| Crystal | Symmetry | Case | Theory | Remark | Ionization potential [eV] |
|---|---|---|---|---|---|
| InAl2NAs2 | No. 156 | (11-20) slab, thickness t = 3.9 Å | DFT-HSE06 | - | 5.73 |
| Rb2MgCl2I2 | No. 139 | (100) slab, thickness t = 10.2 Å | mBEEF | - | 5.92 |
| Sr2GaNbO6 | No. 87 | (100) slab, thickness t = 11.1 Å | N12 | - | 5.67 |
| InAl3AsSb3 | No. 8 | (010) slab, thickness t = 8.7 Å | DFT-r2SCAN | - | 5.17 |
| KAg2VO4 | No. 121 | (100) slab, thickness t = 5.8 Å | DFT-r2SCAN | - | 5.43 |
| ZrTiI4 | - | tantalum-for-zirconium substitution (TaZr) in a sheet, substitution level 1/6 | DFT-HSE06 | doubtful | 4.25 |
| RbGaSbH | No. 156 | (11-20) slab, thickness t = 8.7 Å | DFT (LDA) | - | 4.02 |
| RbKMgH4 | No. 107 | (100) slab, thickness t = 4.1 Å | r2SCAN+rVV10 | - | 3.71 |
| In2ZrCl6 | C2/m | (001) surface, 22.9 Å film | DFT-HSE06 | - | 7.17 |
| YLuO3 | No. 161 | (11-20) slab, thickness t = 11.4 Å | r2SCAN+D3(BJ) | - | 5.77 |
| BaPdS2 | No. 63 | (110) slab, thickness t = 5.7 Å | AM05 | - | 3.09 |
| YAuO2 | No. 194 | (10-10) slab, thickness t = 6.1 Å | DFT (LDA) | - | 5.78 |
| CaFAt | - | two-dimensional crystal | DFT-HSE06 | - | 6.30 |
| CsVCl6 | No. 12 | (010) slab, thickness t = 17.2 Å | WC | - | 6.90 |
| CdIn4Sb4S | R3m | (11-20) surface, 6.8 Å film | r2SCAN+D3(BJ)-ATM | - | 4.93 |
| MgZn2O3 | No. 164 | (11-20) slab, thickness t = 9.0 Å | r2SCAN+D3(BJ)-ATM | - | 5.08 |